Pb2Cd2SeS3 (C2) by r²SCAN → harmonic average of the effective mass of holes over crystal directions 0.372 m0
Ti8CO (Fm-3m) by r²SCAN → mass per unit volume 4.662 g/cm³, nearest-neighbor distance averaged over all atoms 2.260 Å, cell length a 8.366 Å, avg. distance from O to its 6 NNs 2.084 Å, avg. distance from C to its 6 NNs 2.099 Å
In5P2AsBi2 (R3m) by r²SCAN → E_f -0.18 eV per atom
AlGaCo2 (P4/mmm) by PET-OMAD-S (machine-learned potential) → incompressibility 181 GPa
TiHf3C4 (Cmmm) by r²SCAN → E_f -1.08 eV per atom
GaPdNb (I4mm) by r²SCAN → ρ_ab (phonon-limited, 300 K) 14.40 uOhm cm, phonon-limited electrical resistivity ρ_c at 300 K 17.14 uOhm cm, electron-phonon coupling constant λ 0.313, electron mean free path (EMFP) at 300 K 12.26 nm
CsBrCl2 (R-3m) by vdW-DF-cx → lowest zone-center optical phonon frequency (negative if imaginary) 61.02 1/cm
1T-NbTe2 by HSE06+D3(BJ) → calculated VBM–CBM gap 0.00 eV; vs experiment: NbTe2 (phase not stated): band gap = 0 eV (metallic, no gap)
B4PSb3 (R3m) by r²SCAN → lowest zone-center optical phonon frequency (negative if imaginary) 80.13 1/cm
Ga3InBa2 (Cm) by HSEsol → near-Fermi-level density of states (DOS, window half-width ≈ 0.2 eV) 0.113 states/eV per atom
Zn2Pd2Ba (Fmmm) by GGA-PBEsol (remark: doubtful: the k-mesh, or the interpolation on it, may be too coarse) → cell length a 6.116 Å, lattice parameter b 6.158 Å
Ga3Al2P2Sb3 (R3m), +6.75% shear strain between [11-20] and [1-100] by r2SCAN+rVV10 → energy difference ΔE with respect to the unstrained lattice 15.42 meV atom⁻¹, shear stress component 2.748 GPa